Formula  Symmetry  Case  Theory  Remark  Result
Cu3Sn  P63/mmc  (11-20) surface, 11.0 Å film  DFT (PBEsol)  -  surface energy 1.2 J/m²
BaLa2S4  I-42d  Sb substituting for S, 1 in 16  optB88-vdW  doubtful: it includes the strain energy of another functional's geometry  substitution energy 3.9 eV
BiSBr  P21/m  neutral Bi vacancy, 24-atom cell, from the pure elements  rVV10  -  formation energy 3.1 eV
Ga2TeSe  P3m1  sheet, 1 layer  PBE0@PBE  doubtful  ionization energy 5.9 eV
Fe-Co-Pt-Ni compound Fe6CoPt2Ni  P4mm, no. 99  -  DFT (PBEsol)  without LO-TO splitting  highest zone-center phonon 306 cm⁻¹
LiNbO3-type MgO3Ti  R3c, no. 161  Ba(Ti), 1 in 14  DFT (PBEsol)  -  lattice constant a 5.121 Å; lattice constant c 13.80 Å; mean distance from the doped site to its 3 nearest neighbours 2.301 Å; change in volume per atom 2.823 %
Co2Pt  I4/mmm  neutral Co vacancy, 27-atom cell, Pt-rich  HSE06 hybrid DFT  doubtful: it includes the strain energy of another functional's geometry  formation energy -0.1 eV
Hf-Fe-Co compound Hf6Fe5Co  Immm, no. 71  -  r2SCAN meta-GGA  -  magnetic moment 0.1 μB per atom
Mg4SSe4Zn  P1, no. 1  -  DFT (PBEsol)  -  formation energy -1.1 eV per atom
RuCuCo2Al4  I4/mmm  -  PBEsol+DMFT  -  largest lasting moment of a d shell in the paramagnet 0.129 μB; largest instantaneous moment of a d shell 1.363 μB
Pt-Ni-Cu compound Pt4NiCu5  C2/m, no. 12  (100) surface, 13.0 Å film  DFT (PBEsol)  -  density of states within about 0.2 eV of the Fermi level 0.874 states/eV per atom; spin polarisation near the Fermi level -20.99 %; largest spin moment on one atom 0.653 μB
zirconium aluminum silicide (Zr2AlSi2)  Immm, no. 71  (100) surface, 7.7 Å film  rev-vdW-DF2  -  density of states within about 0.2 eV of the Fermi level 0.576 states/eV per atom
titanium hafnium niobium carbide (Ti2HfNb2C5)  R3m, no. 160  Nb(Ti)^0 (site 2 of 2), 40-atom cell  WC  -  density of states within about 0.4 eV of the Fermi level 0.290 states/eV per atom
silver indium sulfide (AgInS2)  Pmn21, no. 31  -  optPBE-vdW  -  density of states within about 0.4 eV of the Fermi level 0.076 states/eV per atom
AlAsGa4P4  I-4m2, no. 119  Ga(i)^0, 50-atom cell  HSE06 hybrid DFT  -  calculated widest gap near the Fermi level 1.512 eV; calculated gap between filled and empty levels 0.000 eV
Sb6Se2Te7  Cm  -  HSEsol  -  electron effective mass 0.12 electron masses